First-principles data

r2SCAN meta-GGA run on CdIn2TiO6 (R3) finished: volume = 12.3 Å³ per atom
r2SCAN meta-GGA run on Mo3RuB3 (Cmcm) finished: volume = 10.9 Å³ per atom
r2SCAN+rVV10 run on K3Hg2PaSe6 (C2/m) finished: volume = 29.5 Å³ per atom
r2SCAN meta-GGA run on Y2Ni3Al5 (Cmc2_1) finished: volume = 16.4 Å³ per atom
r2SCAN meta-GGA run on Ni8Ir2Zn (C2/m) finished: volume = 11.5 Å³ per atom
r2SCAN+rVV10 run on NbMo2Se2S4 (R3m) finished: volume = 19.4 Å³ per atom
r2SCAN+rVV10 run on Ba6Pt2AuBr3 (C2/m) finished: volume = 36.1 Å³ per atom
r2SCAN meta-GGA run on Ti6Ni2N (C2/m) finished: volume = 14.0 Å³ per atom